First-principles data

Compound	Case	Functional	Density of states within about 0.4 eV of the Fermi level [states/eV per atom]
NiAs-type AlP	P-site Si, 4.17% Si doping	DFT (PBEsol)	0.223